Calculated properties

- CN|Si2|CN at +2% strain with 20×10¹² holes per cm²: our DFT code (LDA, rigid bands) band gap change due to the Stark effect -8 meV, gate bias -6.40 V, capacitive equivalent thickness 1.74 nm
- H|Ge1Si1|H at +2.5% strain with 15×10¹² electrons per cm²: VASP (PBE, rigid bands) band gap change due to the Stark effect 23 meV, gate bias 2.10 V, capacitive equivalent thickness 1.92 nm
- Br|Si5|CCH at +2.1% strain with 16×10¹² holes per cm²: our DFT code (LDA, charged gate) band gap change due to the Stark effect -26 meV, gate bias -2.11 V, capacitive equivalent thickness 1.39 nm
- H/Ge6/H slab under 1.5% compressive strain with a hole density of 8×10¹² cm⁻²: VASP (PBE, rigid bands) band gap change due to the Stark effect -31 meV
- F|Si1Ge1Si1|H at +0.5% strain with 25×10¹² holes per cm²: Quantum ESPRESSO (PBE, charged gate) band gap change due to the Stark effect -15 meV, gate bias -3.88 V, capacitive equivalent thickness 1.81 nm
- Br|Si3|CH3 with 10×10¹² electrons per cm²: DFT-r2SCAN band gap change due to the Stark effect 23 meV, gate bias 0.806 V, capacitive equivalent thickness 1.48 nm
- H|Ge2Si1|H at −0.7% strain with 6×10¹² electrons per cm²: Quantum ESPRESSO (PBE, charged gate) band gap change due to the Stark effect 52 meV, capacitive equivalent thickness 1.83 nm
- Br|Si5|H at +2.1% strain with 4×10¹² holes per cm²: our DFT code (LDA, rigid bands) band gap change due to the Stark effect 21 meV, gate bias -1.36 V, capacitive equivalent thickness 1.71 nm
- Si3Ge1 slab terminated by Cl on the first face and NC on the opposite face, with +1% strain and 24.5×10¹² holes/cm²: Quantum ESPRESSO (PBE, charged gate) band gap change due to the Stark effect -129 meV
- Br|Ge1Si1|CN at −0.37% strain with 24×10¹² electrons per cm²: our DFT code (LDA, rigid bands) band gap change due to the Stark effect 33 meV, gate bias 1.27 V, capacitive equivalent thickness 1.39 nm
- Cl/Si5/H slab under 1.5% compressive strain with a hole density of 8×10¹² cm⁻²: VASP (PBE, rigid bands) band gap change due to the Stark effect 0 meV
- 1% tensile-strained CN/Si2Ge3Si1/F with an areal electron density of 18×10¹² cm⁻²: Quantum ESPRESSO (PBE, charged gate) band gap change due to the Stark effect -169 meV, gate bias -1.91 V, capacitive equivalent thickness 1.72 nm